Simulation summary

perovskite GaYO3 | DFT-HSE06 | computed lowest direct bandgap 5.83 eV | computed E_g^SOC 5.83 eV | density 6.27 g cm⁻³ | decomposition energy (negative if stable) 45 meV/atom